Simulation summary

- HfZrO4 [Pc], W on Hf's site next to Y on Hf's site, polar orthorhombic phase, Hf and Zr in alternate (001) planes, charge -1, spin 1, about C1 symmetry, nucleus: Zr with 7 O at 2.05 to 2.24 Å, 3.43 Å from the atom with the most spin: DD-PBE0 on HSE06 geometries (remark: not checked against measurements) CQ(⁹¹Zr) -18.3 MHz
- baddeleyite (zirconia), Sc atom occupying a Zr lattice site paired with H at an interstitial site, charge +1, spin 1/2, about C1 symmetry, nucleus: Zr with 7 O at 2.02 to 2.29 Å, 2.18 Å from the atom with the most spin: HSE06 (remark: a lower, rearranged state exists) CQ(⁹¹Zr) 22.7 MHz, quadrupolar asymmetry parameter ηQ 0.19, Voronoi spin population of the atom -0.014 electrons, spin-up minus spin-down s occupation in the atom's PAW sphere -0.003 electrons, p-orbital spin population in the atom's PAW sphere -0.001 electrons, integrated d spin density inside the atomic PAW sphere -0.011 electrons